Simulation summary

| formula | symmetry | theory | remark | piezoelectric modulus e31 [C/m²] | piezoelectric modulus e32 [C/m²] | piezoelectric modulus e33 [C/m²] | piezoelectric modulus e34 [C/m²] | piezoelectric modulus e35 [C/m²] | piezoelectric modulus e36 [C/m²] |
|---|---|---|---|---|---|---|---|---|---|
| triclinic InSe3 | P1 | r²SCAN+rVV10 and r²SCAN | signs depend on the cell's orientation | -0.01 | 0.01 | -0.06 | -0.40 | -0.03 | 0.04 |